Within rev-vdW-DF2, SiH₂Cl₂ adsorbed on Ni-precovered (15.6 nm⁻²) Si-terminated NiSi₂(111) (simulation cell of 1.15 nm² in the surface plane) (remark: an adsorbed state may be short-lived; it may split as it lands) is found to have a net Bader charge on the adsorbate of -0.17 e, a work function change on adsorption of 0.25 eV and a highest harmonic wavenumber of the adsorbate of 1754 cm-1.

Within LC-ωPBE-D3(BJ)/SMD//B3LYP-D4, the aqueous cleavage of the Sn-O bond of SnF3-OSi(OH)3 (a cluster model of a silicate of Sn) by H3PO4 (3 further explicit waters, etchant at 1 mol/L, a path on which the metal first binds the new group) (remark: this method missed its lab check; the metal has fewer neighbors than in many solids, so may react far more easily than its film; the metal may hold too few waters; ωB97M-V's barriers on metals are below measured ones; forms with a further bridge, which can be much lower, were left out) is found to have a Gibbs energy barrier at 25 °C (largest rise from the reactants or any minimum reached first) of 65.2 kJ/mol and a log10 of the Eyring rate per bond in s⁻¹ (25 °C, 1 mol/L of etchant) of 1.4.

An O atom (neighbours In at 2.12 Å (which has 5 O), In at 2.21 Å (4 O), In at 2.23 Å (6 O), In at 2.24 Å (6 O); 2.43 Å from the defect) at an O vacancy with one H 3.0 Å away (charge 0; as H on metal; the missing O was bonded to 2 In, 1 Ga and 1 Zn; the metals nearest to the vacant site are In at 2.0 Å, In at 2.1 Å, In at 2.5 Å, Zn at 2.6 Å and Ga at 3.2 Å) in a-In–Ga–Zn–O with cation ratio In:Ga:Zn = 3:1:1 was studied in r2SCAN meta-GGA (remark: not checked against measurements; a learned potential made the glass; this form is never the stable one in HSE06), where its isotropic ¹⁷O hyperfine coupling equals -59.8 MHz, its principal ¹⁷O hyperfine value (smallest in size) equals -46.6 MHz, its principal ¹⁷O hyperfine value (middle in size) equals -46.8 MHz and its principal ¹⁷O hyperfine value (largest in size) equals -86.1 MHz.

An O atom (bonded to 2 Ga and 1 Zn; 2.92 Å from the defect) at an O vacancy holding one H (charge -1; as H on metal; the missing O was bonded to 3 Ga; nearest metals Ga at 1.5 Å, Ga at 1.7 Å, Ga at 2.1 Å, Zn at 3.6 Å and Ga at 3.6 Å) in Ga-Zn-O in the amorphous phase (Ga:Zn at. ratio 2:1) was studied in LAK on r2SCAN geometries (remark: such values missed their lab check; a learned potential made the glass; metals trap two of the electrons; the sign means little, as η is near 1), where its quadrupole coupling C_Q of ¹⁷O equals 4.61 MHz.